DFT results

## platinum dioxide [P63mc, no. 186], 2D form, layer count 2
PBE+D3(BJ) results
mean distance to the nearest neighbour: 2.046 Å
height between the outermost atoms: 6.185 Å
mean spacing of the layers: 4.287 Å